Simulation summary

## wurtzite gallium mononitride, In–Fe complex (In_Ga–Fe_Ga), charge 0, spin 5/2, about Cs symmetry, nucleus: Ga with 4 N at 1.94 to 1.95 Å, 3.24 Å from the atom with the most spin, mean of 2 alike
HSE06 results
remark: the isotropic part lacks core polarization
isotropic hf interaction constant a of ⁶⁹Ga: 6.21 MHz
⁶⁹Ga anisotropic hyperfine parameter b (A∥ = a + 2b): 0.91 MHz

## zinc-blende gallium monoarsenide (space group No. 216), Si–Si complex (Si_As–Si_As), charge -1, spin 1/2, about C2v symmetry, nucleus: Ga with 1 Si at 2.38 Å and 3 As at 2.46 to 2.48 Å, 2.38 Å from the atom with the most spin, mean of 4 alike
HSE06 results
remark: probably depends on the cell's size; the isotropic part lacks core polarization
isotropic hf interaction constant a of ⁶⁹Ga: -28.8 MHz
⁶⁹Ga anisotropic hyperfine parameter b (A∥ = a + 2b): -0.56 MHz

## beta-Ga2O3 (space group C2/m), Be on Ga's site next to Be on Ga's site, charge -1, spin 1/2, on the Ga site with 4 O at a mean 1.84 Å and the Ga site with 4 O at a mean 1.84 Å, about Cs symmetry, nucleus: Ga with 6 O at 1.94 to 2.06 Å, 3.22 Å from the atom with the most spin
HSE06 results
remark: the isotropic part lacks core polarization
isotropic hf interaction constant a of ⁶⁹Ga: -1.97 MHz
⁶⁹Ga anisotropic hyperfine parameter b (A∥ = a + 2b): 0.55 MHz